First-principles data

With LDA, we obtain for Co5 Cu1 (C2/m) (remark: doubtful: it includes the strain energy of another functional's geometry) a formation energy of 0.07 eV per atom.